* AlF₃, F recoil, α-AlF3 structure, bonded to 2 Al, 176-atom cell at 0 K, kicked along [0.7 0.3 -1 0.95], 28° from pointing at a bonded neighbour, on a line that passes 0.8 Å from the F atom 5.0 Å ahead: r²SCAN molecular dynamics maximum displacement of the primary knock-on atom after a recoil of 11.9 eV 1.22 angstrom, maximum displacement of the primary knock-on atom after a recoil of 14.3 eV 1.37 angstrom, maximum displacement of the primary knock-on atom after a recoil of 17.2 eV 1.56 angstrom, maximum displacement of the primary knock-on atom after a recoil of 20.6 eV 1.83 angstrom, maximum displacement of the primary knock-on atom after a recoil of 24.8 eV 2.20 angstrom, maximum displacement of the primary knock-on atom after a recoil of 29.7 eV 2.63 angstrom